Zn substituting for In (site 1 of 3) in Ag2In (P-6m2) (1 in 16) was studied in r2SCAN, where its substitution energy equals -0.07 eV.